We ran r²SCAN on a learned potential's geometries on one sulfur atom introduced into the amorphous Ta$_{36}$Si$_{14}$N$_{50}$ structure (mean of the model structures) (remark: a learned potential made the glass; too high, as those sites weren't relaxed in DFT) and found that its median relative energy of the remaining sites above the ground-state site is 3.73 eV.